GeLaO5Sc (C2/c)
functional: hybrid DFT (HSE06)
electronic permittivity: 3.63
refractive index: 1.91
birefringence: 0.095
reflectance below the gap: 0.097
electronic polarisability: 12.1 Å³ per formula unit

Ga2Al2Sb2O9 (Pbam)
functional: DFT (r2SCAN)
electronic permittivity: 3.95
ionic permittivity: 9.90
refractive index: 1.99
birefringence: 0.057
reflectance below the gap: 0.109
electronic polarisability: 21.6 Å³ per formula unit

Cu2F6Hg2S (Fd-3m)
functional: PBEsol+U
remark: has imaginary modes
electronic permittivity: 4.01
refractive index: 2.00
birefringence: 0.006
reflectance below the gap: 0.112
electronic polarisability: 18.7 Å³ per formula unit
highest polar longitudinal frequency: 480 cm-1

matlockite-type praseodymium oxychloride
functional: hybrid DFT (HSE06)
electronic permittivity: 3.91
refractive index: 1.98
birefringence: 0.055
reflectance below the gap: 0.108
electronic polarisability: 6.74 Å³ per formula unit

Ba2Lu2O5 (Ima2)
functional: DFT (r2SCAN)
electronic permittivity: 3.79
ionic permittivity: 11.9
refractive index: 1.95
birefringence: 0.010
reflectance below the gap: 0.103
electronic polarisability: 18.4 Å³ per formula unit

Ca3InP3 (Pnma)
functional: DFT (r2SCAN)
electronic permittivity: 8.25
ionic permittivity: 9.68
refractive index: 2.87
birefringence: 0.056
reflectance below the gap: 0.234
electronic polarisability: 28.5 Å³ per formula unit

Sr3Mn2O6 (I4/mmm)
functional: r²SCAN+U and HSE06
electronic permittivity: 4.39
ionic permittivity: 11.6
refractive index: 2.10
birefringence: 0.106
reflectance below the gap: 0.125
electronic polarisability: 18.8 Å³ per formula unit

F4KPr (Pnma)
functional: DFT (r2SCAN)
electronic permittivity: 2.32
ionic permittivity: 4.72
refractive index: 1.52
birefringence: 0.030
reflectance below the gap: 0.043
electronic polarisability: 6.73 Å³ per formula unit

FeMoO7V (P-1)
functional: r²SCAN+U and HSE06
electronic permittivity: 4.00
ionic permittivity: 7.42
refractive index: 2.00
birefringence: 0.141
reflectance below the gap: 0.111
electronic polarisability: 17.2 Å³ per formula unit

F8Na2U (I4/mmm)
functional: hybrid DFT (HSE06)
electronic permittivity: 2.20
refractive index: 1.48
birefringence: 0.023
reflectance below the gap: 0.038
electronic polarisability: 10.8 Å³ per formula unit

LiMoO7P2 (P2_1)
functional: hybrid DFT (HSE06)
electronic permittivity: 2.77
refractive index: 1.66
birefringence: 0.047
reflectance below the gap: 0.062
electronic polarisability: 12.3 Å³ per formula unit

Bi3InO7 (C222_1)
functional: DFT (r2SCAN)
remark: has imaginary modes
electronic permittivity: 25.9
refractive index: 5.09
birefringence: 4.239
reflectance below the gap: 0.451
electronic polarisability: 33.9 Å³ per formula unit
highest polar longitudinal frequency: 632 cm-1

SrAg2SiSe2S2 (C2)
functional: hybrid DFT (HSE06)
electronic permittivity: 5.84
refractive index: 2.42
birefringence: 0.224
reflectance below the gap: 0.172
electronic polarisability: 27.8 Å³ per formula unit

CsPO3 (Pnma)
functional: DFT (r2SCAN)
remark: has imaginary modes
electronic permittivity: 2.32
refractive index: 1.52
birefringence: 0.012
reflectance below the gap: 0.043
electronic polarisability: 7.21 Å³ per formula unit
highest polar longitudinal frequency: 1308 cm-1

AgBiS8Y4 (R3m)
functional: r²SCAN and r²SCAN+rVV10
electronic permittivity: 5.98
ionic permittivity: 7.39
refractive index: 2.45
birefringence: 0.061
reflectance below the gap: 0.176
electronic polarisability: 54.2 Å³ per formula unit

β-dicalcium silicate
functional: DFT (r2SCAN)
electronic permittivity: 3.10
ionic permittivity: 8.93
refractive index: 1.76
birefringence: 0.027
reflectance below the gap: 0.076
electronic polarisability: 8.43 Å³ per formula unit
lab value: refractive index 1.715 (β (larnite), at 589 nm), size of the birefringence 0.016 (β)

shannonite (dilead oxycarbonate)
functional: DFT (r2SCAN)
electronic permittivity: 4.08
ionic permittivity: 13.8
refractive index: 2.02
birefringence: 0.172
reflectance below the gap: 0.114
electronic polarisability: 13.6 Å³ per formula unit

β-K2SO4-type rubidium molybdate
functional: DFT (r2SCAN)
remark: has imaginary modes
electronic permittivity: 2.60
refractive index: 1.61
birefringence: 0.024
reflectance below the gap: 0.055
electronic polarisability: 11.9 Å³ per formula unit
highest polar longitudinal frequency: 919 cm-1

cubic spinel Zn2GeO4 (Fd-3m)
functional: DFT (r2SCAN)
electronic permittivity: 4.12
ionic permittivity: 7.73
refractive index: 2.03
birefringence: 0.000
reflectance below the gap: 0.116
electronic polarisability: 8.79 Å³ per formula unit
lab value: Zn2GeO4 (R-3): refractive index 1.802 (at 589 nm, greatest principal value)

La5O12Pd2 (C2/m)
functional: hybrid DFT (HSE06)
electronic permittivity: 16.9
refractive index: 4.11
birefringence: 3.034
reflectance below the gap: 0.371
electronic polarisability: 58.5 Å³ per formula unit

Hf3O8Ti (I-42m)
functional: hybrid DFT (HSE06)
electronic permittivity: 4.59
refractive index: 2.14
birefringence: 0.109
reflectance below the gap: 0.132
electronic polarisability: 17.0 Å³ per formula unit

MnCl2·2H2O (C2/m)
functional: r²SCAN+U+rVV10 and HSE06
remark: has imaginary modes
electronic permittivity: 2.70
ionic permittivity: 4.57
refractive index: 1.64
birefringence: 0.101
reflectance below the gap: 0.059
electronic polarisability: 9.82 Å³ per formula unit
lab value: refractive index 1.664 (at 589 nm, greatest principal value, 298 K)

Cr3B7O13F (F-43c)
functional: r²SCAN+U and HSE06
remark: has imaginary modes
electronic permittivity: 2.95
refractive index: 1.72
birefringence: 0.000
reflectance below the gap: 0.070
electronic polarisability: 20.7 Å³ per formula unit
highest polar longitudinal frequency: 1278 cm-1

CaMg2Sb2 (P-3m1)
functional: r²SCAN and r²SCAN+rVV10
electronic permittivity: 8.90
ionic permittivity: 5.72
refractive index: 2.98
birefringence: 0.063
reflectance below the gap: 0.248
electronic polarisability: 24.4 Å³ per formula unit

Ag2CdS4Si (I-42m)
functional: hybrid DFT (HSE06)
electronic permittivity: 5.44
refractive index: 2.33
birefringence: 0.025
reflectance below the gap: 0.160
electronic polarisability: 25.4 Å³ per formula unit

Rb2CuCl4 (rubidium tetrachlorocuprate) (Cmce)
functional: r²SCAN+rVV10 and HSE06
electronic permittivity: 2.94
ionic permittivity: 3.08
refractive index: 1.72
birefringence: 0.030
reflectance below the gap: 0.069
electronic polarisability: 18.1 Å³ per formula unit

Ca4GeN4 (P-1)
functional: hybrid DFT (HSE06)
electronic permittivity: 5.11
refractive index: 2.26
birefringence: 0.066
reflectance below the gap: 0.149
electronic polarisability: 18.9 Å³ per formula unit

CaLaFeSnO6 (Pc)
functional: r²SCAN+U and HSE06
electronic permittivity: 4.42
ionic permittivity: 18.5
refractive index: 2.10
birefringence: 0.016
reflectance below the gap: 0.126
electronic polarisability: 15.8 Å³ per formula unit

FeO8P2Te (P-1)
functional: r²SCAN+U and HSE06
electronic permittivity: 2.97
ionic permittivity: 5.64
refractive index: 1.72
birefringence: 0.130
reflectance below the gap: 0.071
electronic polarisability: 16.0 Å³ per formula unit

BaS2Zn (Pnma)
functional: r²SCAN and r²SCAN+rVV10
electronic permittivity: 4.84
ionic permittivity: 6.45
refractive index: 2.20
birefringence: 0.075
reflectance below the gap: 0.141
electronic polarisability: 13.8 Å³ per formula unit

Bi2MgNi2Zr (I-42d)
functional: DFT (r2SCAN)
electronic permittivity: 24.7
ionic permittivity: 5.56
refractive index: 4.97
birefringence: 0.016
reflectance below the gap: 0.442
electronic polarisability: 25.5 Å³ per formula unit

O7PVZn2 (Cm)
functional: hybrid DFT (HSE06)
electronic permittivity: 3.69
refractive index: 1.92
birefringence: 0.033
reflectance below the gap: 0.099
electronic polarisability: 14.1 Å³ per formula unit